## Ga<sub>5</sub>InSbAs<sub>5</sub> in No. 156, (0001)-plane biaxial strain: -1%
PBEsol results
energy relative to the unstrained cell: 2.330 meV/atom
mean in-plane stress, positive in tension: -1.440 GPa

## Ta2Mo2S5Se3 in Pm
SCAN results
remark: doubtful
density of states within about 0.4 eV of the Fermi level: 0.433 states/eV per atom

## ordered In<sub>0.5</sub>Ga<sub>0.5</sub>S, 2D form, using the InGaSe<sub>2</sub> cell parameters
revTPSS results
remark: doubtful
electron affinity: 4.80 eV

## ZrSi<sub>3</sub>CGe<sub>3</sub> in No. 160
PET-OMat-S (machine-learned potential) results
lowest optical phonon at the zone centre (negative if imaginary): -58.08 cm⁻¹

## KCsO in No. 216, (111)-plane biaxial strain: +1.6%
PBE results
calculated smallest direct gap: 2.239 eV

## NiCo in No. 123, (001)-plane biaxial strain: -0.75%
EAM (force field) results
volume: 11.2 Å³ per atom

## K3Cl2I in P-6m2, at 2 GPa
WC results
calculated band gap: 3.49 eV

## Ti<sub>2</sub>AuLaO<sub>6</sub> in No. 123
PBE results
remark: doubtful
hole mass (harmonic mean over directions): 1.351 m_e

## OsCrO<sub>5</sub> in No. 15
PBE+U results
lattice constant a: 13.13 Å
lattice constant b: 12.76 Å
lattice constant c: 5.348 Å
β of the conventional cell: 90.40 °

## ThCr2Si2-type Pd<sub>2</sub>LaAs<sub>2</sub>
r2SCAN results
density of states within about 0.2 eV of the Fermi level: 0.300 states/eV per atom

## Al<sub>5</sub>In<sub>2</sub>As<sub>7</sub> in No. 119
SevenNet-l3i5 (machine-learned potential) results
volume: 25.3 Å³ per atom

## GeBr4 in P21/c, +1.5% biaxial strain in the (001) plane
LDA results
energy relative to the unstrained cell: 0.852 meV/atom
mean in-plane stress, positive in tension: 0.284 GPa

## half-Heusler MnIrSb, -1.2% uniaxial strain parallel to [001]
PBEsol results
density of states within about 0.2 eV of the Fermi level: 0.428 states/eV per atom
mean Fermi velocity: 4.287 10⁵ m/s
spin polarisation near the Fermi level: 67.75 %
largest spin moment on one atom: 3.197 μB
energy relative to the unstrained cell: 0.929 meV/atom
uniaxial stress, positive in tension: -1.329 GPa

## Sc3InAlN5 in Imm2, +1.5% biaxial strain in the (001) plane
PBE results
lattice constant a: 3.214 Å
lattice constant b: 4.590 Å
lattice constant c: 15.65 Å
density: 4.988 g/cm³
mean distance to the nearest neighbour: 2.193 Å
shortest distance from In to its first shell of neighbours: 2.276 Å

## InSc<sub>2</sub>YN<sub>4</sub> in No. 10, (001)-plane biaxial strain: +1.5%
PBEsol results
longest distance from N to its first shell of neighbours: 2.412 Å
strain normal to the (001) plane: -0.751 %

## MnSnTa2O8 in C2/m, +0.8% biaxial strain in the (100) plane
PET-OMat-S (machine-learned potential) results
energy relative to the unstrained cell: 0.753 meV/atom
mean in-plane stress, positive in tension: 0.985 GPa

## CaBa<sub>2</sub>TeO<sub>6</sub> in No. 87
PBEsol results
lowest optical phonon at the zone centre (negative if imaginary): 26.57 cm⁻¹
mean electronic relative permittivity: 4.011
long-wavelength refractive index (mean over directions): 2.003
birefringence (extraordinary less ordinary index): 0.008

## ReVMo<sub>2</sub>S<sub>8</sub> in No. 187, (0001)-plane biaxial strain: +2%
r2SCAN+rVV10 results
density of states within about 0.4 eV of the Fermi level: 0.242 states/eV per atom
spin polarisation near the Fermi level: 14.52 %
largest spin moment on one atom: 0.832 μB

## Sn<sub>3</sub>Ag<sub>11</sub>NiSb in No. 6, (100)-plane biaxial strain: -2%
r2SCAN results
calculated band gap: 0.00 eV

## NiTi<sub>2</sub>B<sub>2</sub> in No. 63
PBE results
largest spin moment on one atom: 0.000 μB

## TiZrBa<sub>2</sub>O<sub>6</sub> in No. 225, +1.5% uniaxial strain parallel to [110]
r2SCAN results
volume: 13.8 Å³ per atom

## Cu<sub>5</sub>AgSb<sub>2</sub> in No. 38
LAK results
calculated band gap: 0.00 eV

## SnSiGe2 in I-42d, -3% biaxial strain in the (001) plane
PET-MAD-S 1.6 (machine-learned potential) results
energy relative to the unstrained cell: 14.93 meV/atom
mean in-plane stress, positive in tension: -3.360 GPa

## ZrAl3-type TlPd<sub>3</sub>, (110)-plane biaxial strain: +0.5%
MS2 results
volume: 16.2 Å³ per atom

## Mo<sub>2</sub>ReNbS<sub>8</sub> in No. 187
LDA results
remark: doubtful: it includes the strain energy of another functional's geometry
formation energy: -0.92 eV per atom

## intermetallic Sc₂Nb₂AuCu in #8, +1.5% biaxial strain in the (001) plane, other dimensions held
PBEsol results
mean distance to the nearest neighbour: 2.740 Å
shortest distance from Au to its first shell of neighbours: 2.799 Å
longest distance from Au to its first shell of neighbours: 3.261 Å

## InY<sub>2</sub>N<sub>3</sub> in No. 71
PBEsol results
remark: doubtful
hole mass (harmonic mean over directions): 0.618 m_e

## SnZrSe<sub>4</sub>, 2D form, using the ZrSnS<sub>4</sub> cell parameters
PBE results
mean distance to the nearest neighbour: 2.693 Å
height between the outermost atoms: 3.318 Å
mean distance from the Se site to its 3 nearest neighbours: 2.708 Å

## InZn<sub>2</sub>Sc<sub>3</sub>O<sub>8</sub> in No. 8, (010)-plane biaxial strain: +1.5%
PBE results
mean electron effective mass: 0.32 electron masses

## Al<sub>3</sub>Sn in No. 65
WC results
remark: doubtful
mean Fermi velocity: 11.23 10⁵ m/s

## TiHfMg<sub>4</sub>O<sub>8</sub> in No. 17, (001)-plane biaxial strain: +2.4%
r2SCAN results
energy relative to the unstrained cell: 8.012 meV/atom
mean in-plane stress, positive in tension: 4.840 GPa

## NbSi<sub>4</sub>C<sub>5</sub> in No. 160
PBEsol results
volume: 11.1 Å³ per atom